Formula; Space group; Case; Functional; Remark; Result
ferroelectric LiTaO3; R3c; interstitial Ni, with the pure elements as reservoirs; HSE; "a lower state may be missing; a hybrid suits this metal reservoir poorly; not checked against measurements"; formation energy with Fermi level in mid gap -0.57 eV
amorphous Ga-Zn-O with Ga:Zn = 5:1; -; "O atom (of a hydroxyl; neighbours Ga at 1.87 Å (which has 4 O), Ga at 1.91 Å (4 O); H at 1.009 Å; 1.01 Å from the defect) at interstitial H (charge +1; as a hydroxyl; nearest metals Ga at 2.4 Å, Ga at 2.5 Å, Ga at 2.5 Å, Zn at 3.0 Å and Ga at 3.1 Å), broadened by 1 eV, energy scale aligned to the experimental peak of ZnO"; r²SCAN with a full core hole; "not checked against measurements; a learned potential made the glass"; "peak cross-section of the O K-edge absorption (1st of 2 peaks) 1.26 Mb; peak cross-section of the O K-edge absorption (2nd of 2 peaks) 1.70 Mb"
grain boundary diffusion of Ti along the Σ7 (321)[-111] symmetric tilt boundary in fcc Al; -; -; r²SCAN; this method missed its lab check; "energy of the substitutional Ti above the most stable state of Ti there 0.00 eV; energy of the Ti interstitial or interstitialcy above the most stable state of Ti there 0.34 eV"
non-crystalline In–Ga–Zn oxide with [In]:[Ga]:[Zn] = 1:2:1; -; "Ga atom (bonded to 5 O; 2.77 Å from the defect) (the higher in coupling of 2 such) at interstitial H (charge +1; as a hydroxyl; nearest metals Ga at 2.3 Å, In at 2.6 Å, Ga at 2.8 Å, Ga at 2.8 Å and Ga at 2.9 Å)"; r²SCAN; "such values missed their lab check; a learned potential made the glass"; "quadrupole coupling C_Q of ⁷¹Ga -20.1 MHz; field-gradient asymmetry η 0.64"
amorphous Ga-Zn-O with Ga:Zn = 1:2; -; "Zn atom (bonded to 4 O; 2.46 Å from the defect) at interstitial H (charge +1; as a hydroxyl; nearest metals Zn at 2.5 Å, Zn at 2.5 Å, Zn at 2.5 Å, Zn at 2.8 Å and Zn at 2.8 Å)"; r²SCAN; "not checked against measurements; a learned potential made the glass; without the cell's charged background, about 0.2 eV higher per unit of positive charge; with the core hole its sign may differ"; "initial-state Zn 1s binding-energy shift (relative to its element's mean in the defect-free film) 0.75 eV; initial-state Zn 1s binding-energy shift (relative to the same atom without the defect) 0.30 eV"
amorphous Al2O3 on an amorphous InGaZn4O7 substrate; -; "Zn atom (bonded to 3 O at 1.86 to 1.91 Å; 3.0 Å from the defect's centre; 1.6 Å into the amorphous InGaZn4O7 from the interface) at an O vacancy with added S (charge +6; 0.9 Å into the amorphous Al2O3 from the interface) in a stack"; PBEsol ΔSCF on HSE06 geometries; "atoms' shifts narrowly missed their lab check; one small model of the interface; includes a wider rearrangement of the stack; an unsure alignment; atoms move off their sites; the passivant doesn't stay bonded at the defect"; "core-level Zn 2p binding-energy shift (relative to the same atom without the defect) 1.28 eV; initial-state part of the Zn 2p shift (relative to the same atom without the defect) 1.58 eV; final-state (screening) part of the Zn 2p shift (relative to the same atom without the defect) -0.30 eV"
the reaction MoCp2Cl2* → MoCpCl2* + (Cp)* on Mo(110) precovered with 5.7 CH3 per nm²; -; 1.75 nm² cell; rev-vdW-DF2; "this method missed its lab check on clean surfaces' barriers; any barrier to entering the layer is left out; no saddle, and the path may rise further"; energy of the proposed path's top relative to the gas-phase reactant -0.38 eV
hexagonal La2O3; P-3m1; Hf on La's site next to a vacancy of La, charge -1, spin 1/2, about C1 symmetry, nucleus: Hf with 6 O at 2.07 to 2.15 Å, part of the defect, 3.37 Å from the atom with the most spin; DD-PBE0 on HSE06 geometries; "this charge is never the stable one; not fully relaxed; the isotropic part lacks core polarization"; "isotropic ¹⁷⁷Hf hyperfine coupling a -12.8 MHz; axial ¹⁷⁷Hf hyperfine coupling b (A∥ = a + 2b) 0.83 MHz"
amorphous In-Ga-O with In:Ga = 3:1; -; "Ga atom (bonded to 4 O; 2.95 Å from the defect) at an O vacancy (charge +2; the missing O was bonded to 3 In; nearest metals In at 2.4 Å, In at 2.6 Å, In at 2.8 Å, In at 2.8 Å and Ga at 2.9 Å)"; LAK on r²SCAN geometries; "such values missed their lab check; a learned potential made the glass"; quadrupole coupling C_Q of ⁷¹Ga 7.9 MHz
tetragonal (P42/nmc) ZrO2 with Al on 3.12% of the cation sites and V on 3.12% of the cation sites; -; stress-free, one quasi-random Zr30AlVO64 cell; r²SCAN+rVV10; -; "mean Bader charge of Al 2.59 e; mean Bader charge of Zr 2.70 e; mean Bader charge of V 2.32 e; mean Bader charge of O -1.34 e"
InP; -; gold-for-indium substitution (Au(In)), charge +1, spin 3/2, about Td symmetry, nucleus: In with 4 P at 2.56 to 2.57 Å, 8.33 Å from the atom with the most spin, mean of 12 alike; HSE; the ground state is unsure; "net spin on the atom (in its Voronoi cell) 0.003 electrons; net p spin on the atom (in its PAW sphere) 0.003 electrons; net d spin on the atom (in its PAW sphere) 0.002 electrons"
Os + Ir system (two neutral atoms in free space); -; lowest state found, classical two-body scattering using the repulsive portion of V(R), COM collision energy; scalar-relativistic r²SCAN; not checked against measurements; "momentum-transfer cross section (at 100 eV) 5.19 Å²; momentum-transfer cross section (at 300 eV) 3.61 Å²; momentum-transfer cross section (at 1000 eV) 2.21 Å²; momentum-transfer cross section (at 3000 eV) 1.31 Å²"
monoclinic Ga2O3; -; iridium-for-gallium substitution (Ir(Ga)), charge +2, spin 1, on the Ga site with 6 O at a mean 2.00 Å, about Cs symmetry, nucleus: Ga with 6 O at 1.91 to 2.11 Å, 3.13 Å from the atom with the most spin, mean of 2 alike; PBEsol on HSE06 geometries; the isotropic part lacks core polarization; "isotropic ⁶⁹Ga hyperfine coupling a -13.6 MHz; axial ⁶⁹Ga hyperfine coupling b (A∥ = a + 2b) 0.31 MHz"
bare Cu(100); -; ordered monolayer of the phosphonic acid C11H23O3P (R-PO(OH)2 → RPO3H* + ½ H2, R = undec-10-enyl); BEEF-vdW on rev-vdW-DF2 geometries; "not checked against measurements; a small difference, which magnifies errors"; reaction energy per added molecule (on going from 3.94 to 4.51 per nm², negative if favourable) -2.1 eV
α-cristobalite SiO2(101) with 4.9 single silanols per nm²; -; "C atom (in a molecule with no bond to the surface; bonded to 3 H and C) of intact adsorbed RuCpEt(CO)2, coverage 0.61 per nm²"; HSE06 ΔSCF on r²SCAN+rVV10 geometries; not checked against measurements; core-level C 1s binding-energy shift (relative to C bonded to 3 H and C in gaseous RuCpEt(CO)2) 0.20 eV
reaction of Ir(OH)2F4 with H2O to form Ir(OH)3F3 and HF in the gas phase; -; -; CCSD(T)//ωB97X-D3(BJ); "the same calculation in ωB97M-V missed its lab check on transition metals' reaction enthalpies; strong spin-orbit coupling is left out"; reaction enthalpy at 298 K -30.7 kJ/mol